Simulation summary

cubic Sc2IrCu (Fm-3m, cubic) | r²SCAN | c44: 62.51 GPa | ν_VRH: 0.338 | longitudinal wave speed c_L in a polycrystal: 4.836 km s⁻¹ | polycrystalline transverse sound velocity: 2.392 km s⁻¹ | Debye temperature (elastic): 312.6 K
tetragonal Mn2Fe5Al (I4/mmm, tetragonal) | MACE-MPA-0 (machine-learned potential) | c44: 136.0 GPa | ν_VRH: 0.282 | longitudinal wave speed c_L in a polycrystal: 5.613 km s⁻¹ | polycrystalline transverse sound velocity: 3.091 km s⁻¹ | Debye temperature (elastic): 454.7 K
hexagonal TiCuAg (P6/mmm, hexagonal) | PET-OMAD-S (machine-learned potential) | c44: 20.22 GPa | ν_VRH: 0.361 | longitudinal wave speed c_L in a polycrystal: 4.739 km s⁻¹ | polycrystalline transverse sound velocity: 2.207 km s⁻¹ | Debye temperature (elastic): 301.8 K
trigonal GeBiTe3 (P-31m, trigonal) | MACE-MPA-0+D3(BJ) (machine-learned potential) | c44: 17.26 GPa | ν_VRH: 0.297
tetragonal SrCuSb (P4/nmm, tetragonal), at the lattice parameters of SrCuBi | PBEsol (remark: doubtful: differences from other cells or methods may come from unequal k-meshes, smearings or other settings) | c44: 24.21 GPa
tetragonal Ta2FeSi2 (P4/mbm, tetragonal) | PBEsol | c44: 136.7 GPa | ν_VRH: 0.263 | longitudinal wave speed c_L in a polycrystal: 5.981 km s⁻¹ | polycrystalline transverse sound velocity: 3.392 km s⁻¹ | Debye temperature (elastic): 465.4 K
tetragonal Ba2SnBi5 (I4mm, tetragonal), at the lattice parameters of Ba2AlBi5 | PET-OMat-S (machine-learned potential) | c44: 12.34 GPa | ν_VRH: 0.346 | longitudinal wave speed c_L in a polycrystal: 2.315 km s⁻¹ | polycrystalline transverse sound velocity: 1.125 km s⁻¹ | Debye temperature (elastic): 115.3 K
In4Ga2P3As3 (P3m1) | GAM | c44: 29.39 GPa | ν_VRH: 0.236 | empirical Vickers hardness estimate: 4.913 GPa | longitudinal wave speed c_L in a polycrystal: 4.445 km s⁻¹ | polycrystalline transverse sound velocity: 2.614 km s⁻¹ | Debye temperature (elastic): 288.8 K
SrBiFeSnO6 (R3) | PET-OMat-S (machine-learned potential) (remark: not the ground state) | c44: 62.24 GPa | ν_VRH: 0.287 | longitudinal wave speed c_L in a polycrystal: 5.418 km s⁻¹ | polycrystalline transverse sound velocity: 2.959 km s⁻¹ | Debye temperature (elastic): 413.9 K
trigonal Co5Pt4Ni (P3m1, trigonal) | EAM (force field) | c44: 59.59 GPa | ν_VRH: 0.371 | longitudinal wave speed c_L in a polycrystal: 4.393 km s⁻¹ | polycrystalline transverse sound velocity: 1.988 km s⁻¹ | Debye temperature (elastic): 287.1 K
tetragonal LaPt2Zn2 (I4/mmm, tetragonal) | MACE-MPA-0 (machine-learned potential) | c44: 21.55 GPa | ν_VRH: 0.393 | longitudinal wave speed c_L in a polycrystal: 3.305 km s⁻¹ | polycrystalline transverse sound velocity: 1.387 km s⁻¹ | Debye temperature (elastic): 172.6 K
Mg2YBiO6 (R3) | SevenNet-l3i5 (machine-learned potential) | c44: 66.16 GPa | ν_VRH: 0.279 | longitudinal wave speed c_L in a polycrystal: 5.958 km s⁻¹ | polycrystalline transverse sound velocity: 3.299 km s⁻¹ | Debye temperature (elastic): 468.9 K